Simulation summary

* an isolated pair of neutral Ni and Bi atoms, lowest electronic state found, spin-unrestricted: scalar-relativistic MP2 (remark: unlike r2SCAN's) difference between the numbers of majority- and minority-spin electrons at 1.2 Å 3, difference between the numbers of majority- and minority-spin electrons at 1.5 Å 1
* Al3Ir [P6_3/mmc, no. 194], point defect Al_Ir: LAK + defect scattering theory (remark: not checked against measurements; the lattice has imaginary phonons in one or more functionals) isotropic average of the dilute-limit defect resistivity per at.% 57.2 μΩ cm per at.%
* a-In–Ga–Zn–O with cation ratio In:Ga:Zn = 3:2:1, In atom (bonded to 5 O at 2.06 to 2.44 Å), quenched sample no. 2, free of defects: r2SCAN meta-GGA (remark: such values missed their lab check, which had only other elements; a learned potential made the glass; the sign means little, as η is near 1) nuclear quadrupole interaction constant C_Q(¹¹⁵In) 205 MHz, asymmetry ηQ of the quadrupole coupling tensor 0.93
* CuI + Al(CH3)3 → Cu(CH3) + Al(CH3)2I (gas-phase ligand exchange): PW6B95-D3(BJ)//ωB97X-D3(BJ) (remark: not checked against measurements) heat of reaction ΔH at 298 K 25.2 kJ/mol
* one Pb atom on a free-standing graphene membrane from which one C atom has been removed: rev-vdW-DF2 on r²SCAN+rVV10 geometries (remark: the same calculation in r2SCAN+rVV10 missed its lab check) adsorption energy at the most stable site, relative to the isolated atom (positive = bound) 3.65 eV, saddle-point energy for passing through, measured from the free-atom limit 2.30 eV, energy of the most strongly bound site measured from the adatom state on the pristine sheet -3.18 eV, transition-state energy for passing through the sheet, relative to an adatom on the pristine sheet 2.77 eV
* reaction SiH2F(GeH3) + H2O → SiH2F(OH) + GeH4 in aqueous solution, solutes in molecular (undissociated) form, 1 M in pure water, implicit solvation only: PBE0-D3(BJ)/SMD//B3LYP-D4 (remark: checked against only a few measurements) ΔrG(25 °C) -88.5 kJ/mol
* CH2CHCH2-covered Co/Si-terminated CoSi2(110), in-plane cell area 1.21 nm²: rev-vdW-DF2 (remark: not checked against measurements; lies above a mixture of thinner and denser layers in rev-vdW-DF2) adsorbate formation energy averaged over the layer, 4.1 nm⁻², with chemical potentials set by CH4(g) and H2(g) 2.47 eV, adsorbate formation energy averaged over the layer, 5.8 nm⁻², with chemical potentials set by CH4(g) and H2(g) 2.93 eV
* gaseous La(SiH3)3, name: tris(silyl)lanthanum: CCSD(T)//ωB97X-D3(BJ) (remark: not checked against measurements) first vertical ionization energy 8.16 eV, adiabatic IP (cation undergoes rearrangement) 5.90 eV, electron affinity (vertical) 1.53 eV, AEA 1.76 eV, anion VDE 1.78 eV
* tetragonal (P42/nmc) HfO2 with Ca on 3.12% of the cation sites and compensating vacancies on 1.56% of the O sites, clamped to the polar phase's (111) plane at -1% biaxial strain, in its own lowest orientation, one quasi-random Hf31CaO63 cell: DFT-LDA (remark: not checked against measurements; the tetragonal cell is distorted, and is tetragonal only on average) ⟨ε∞⟩ 5.12
* the reaction CH3CH(CH3)CH3* → CH3C(CH3)CH3* + H* on Ru/Si-terminated CsCl-type RuSi(110): rev-vdW-DF2 (remark: not checked against measurements) ΔE_rxn (species adsorbed separately) 0.68 eV
* reduced-density amorphous InGaZnO4 (ρ = 4.75 g cm⁻³), 9 O atoms (those within 4 Å of the defect) at an O vacancy (charge 0; the missing O was bonded to 1 In and 2 Zn; nearest metals In at 2.0 Å, Zn at 2.2 Å, Zn at 2.6 Å, Ga at 3.1 Å and Ga at 3.3 Å): r2SCAN meta-GGA (remark: not checked against measurements; a learned potential made the glass; includes a lasting rearrangement of the glass) mean initial-state chemical shift in O 1s binding energy with respect to the same sites in the defect-free host 0.03 eV
* hexagonal lanthana [P-3m1, no. 164], O_i–Al_La complex, most favourable atomic arrangement for each defect charge: r2SCAN meta-GGA (remark: not checked against measurements) relaxation volume of the defect with charge +1, electron chemical potential at the VBM 0.9 Å3, relaxation volume in charge state +1 with the Fermi level at the conduction band minimum 1.2 Å3
* aqueous cleavage of the Si-Si bond of Si(SiH3)(PH2)(OH)-SiH3 (a cluster model of silicon with phosphorus) by water, neat H₂O, associative path, 3 added explicit H₂O: ωB97M-V/C-PCM//B3LYP-D4 (remark: this method missed its lab check; the change with temperature is unreliable) per-bond log10 TST rate (rate in s⁻¹) in water alone at T = 80 °C -6.0, per-bond log10 TST rate (rate in s⁻¹) in water alone at T = 160 °C -4.2
* Heusler LiPd2Ge, structure optimized with r2SCAN: DFT (PBEsol) (remark: the lattice has imaginary phonons at 295 K in one or more functionals) vF (Fermi-surface average) 7.76 ×10⁵ m/s
* gas-phase dissociative ionization e⁻ + IrCp(PF3) → IrCp + PF3⁺ + 2 e⁻: ωB97M-V//ωB97X-D3(BJ) (remark: not checked against measurements; a ground state's spin is unsure) thermodynamic energy threshold E_thr at 0 K 14.15 eV
* Zr5Sn3 [P6_3/mcm, no. 193], structure optimized with r2SCAN: DFT (PBEsol) ρ₀λ product along a (constant mean free path approximation) 36.8 ×10⁻¹⁶ Ω m², (ρ₀λ)_c, constant mean free path 20.0 ×10⁻¹⁶ Ω m², ρ·λ (constant-MFP model, with ρ taken as 3/Tr σ) 28.7 ×10⁻¹⁶ Ω m²
* gas-phase conversion of SiCl4 to SiCl3OCHO via protonolysis by HCOOH with release of HCl: ωB97X-D3(BJ) length of the first reactant's silicon–chlorine bond undergoing reaction 2.02 angstrom, BO_Mayer(Si–Cl) of the reacting bond in reactant 1 1.25, first reactant's Hirshfeld charge on silicon 0.34 e, r(H-O) for the reacting bond of reactant 2 0.97 angstrom, MBO of the reacting H–O bond in reactant 2 0.95
* AlN(0001) with every outermost Al atom capped, 75% by NH2 and 25% by NH3, reaction N-H* + HfCp2Cl2 → N-Hf(C5H5)2Cl* + HCl (HfCp2Cl2 = dichlorobis(cyclopentadienyl)hafnium), at a gas pressure of 10 Pa, in a 1.00 nm² simulation cell: transition-state theory on r²SCAN+rVV10 (remark: this method missed its lab check on sticking probabilities; a higher saddle may lie on the way; an upper limit; crowded by its periodic images; the polar slab has an unscreened field) log10 of the net turnover frequency in s⁻¹ at 150 °C, neglecting competing reactions -15.6, log10 of the net turnover frequency in s⁻¹ at 250 °C, neglecting competing reactions -12.5, log10 of the net turnover frequency in s⁻¹ at 350 °C, neglecting competing reactions -10.5, log10 of the net turnover frequency in s⁻¹ at 450 °C, neglecting competing reactions -9.1
* bare Ru(0001), reaction [C4H7O2]* + HfCp(NMe2)3 → NMe2* + [C4H7O2]Hf(C5H5)(NMe2)2* (HfCp(NMe2)3 = (cyclopentadienyl)tris(dimethylamido)hafnium) at a full inhibitor layer of butanoic acid (bound by nPrCOOH → C4H7O2* + ½ H2; 6.3 per nm²), 1.57 nm² cell, gas at 10 Pa: transition-state theory on r²SCAN+rVV10 (remark: not checked against measurements; a surface atom is drawn up, over an unknown barrier; from a constrained structure, not a true saddle; with estimated vibrations) log10(ν / s⁻¹) of the reaction out of the adsorbed state at 250 °C 8.4, log k (base 10, k in s⁻¹) for the surface reaction from the adsorbed state at 250 °C -107.0
* orthorhombic antipolar ZrO2 (space group No. 61, Pbca) containing cerium on 6.25% of its cation sites, polar-phase (001) in-plane lattice, ε∥ = +1%, this phase in its lowest-energy epitaxial orientation, single quasirandom Zr30Ce2O64 supercell: r²SCAN+rVV10 (remark: not checked against measurements) ΔE relative to the polar Pca2_1 film -11.2 meV per formula unit
* 180-degree domain wall lying in (100) in ferroelectric Pca21 ZrO2, tetragonal distortion pattern preserved, polar layers aligned, strain perpendicular to the polar axis of +3% along a and 0% along b: r²SCAN+rVV10 (remark: not checked against measurements) domain-wall energy 206.3 mJ/m², barrier for the whole wall to move one step, with oxygen staying in its cation tetrahedron 74.0 mJ/m², critical field for rigid domain-wall motion at 0 K with oxygen remaining in its cation tetrahedron 7.4 MV/cm, ΔP across the domain wall with O confined to its cation tetrahedron 93.2 μC/cm2, excess thickness due to the domain wall 6 pm
* Cu_Pd in free-standing monolayer penta-PdSe2: r²SCAN+rVV10 (remark: not checked against measurements) formation energy when neutral (from fcc Cu and fcc Pd) 0.94 eV
* N-incorporated SiO2 on the polar surfaces of 4H-SiC, Si atom (bonded to 2 O at 1.56 to 1.61 Å, 1 H at 1.65 Å and 1 N at 1.66 Å; 3.0 Å from the defect's centre; 1.4 Å into the amorphous SiO2 from the interface at the Si face (0001) of 4H-SiC) at an O vacancy (charge +2; 2.0 Å into the amorphous SiO2 from the interface at the Si face (0001) of 4H-SiC) in a stack: PBEsol ΔSCF on HSE06 geometries (remark: atoms' shifts narrowly missed their lab check; one small model of the interface; atoms move off their sites; the frozen core made Si's shifts 12% too large in test molecules) Si 2p core-level shift relative to the same atom in the defect-free structure 0.72 eV, initial-state part of the defect-induced Si 2p BE shift (same atom, with vs. without the defect) 1.16 eV, contribution of final-state screening to the silicon 2p XPS shift compared with the same atom without the defect -0.44 eV
* hydroxylated (0001) surface of α-Al2O3 with a bridging OH density of 15.3 nm⁻², C atom (in C10H24MoN3; bonded to 3 H and C; one of 6 alike) of the adsorbed product of the step O-H* + Mo(NtBu)2(NMe2)2 → O-Mo(NtBu)2(NMe2)* + HNMe2, surface coverage 0.73 nm⁻²: PBEsol ΔSCF on r²SCAN+rVV10 geometries (remark: its lab check passed, but had no case like this; the product may have lower forms) carbon 1s ionisation energy referred to the adsorbate-free surface's vacuum level after calibration against a single measured line 289.30 eV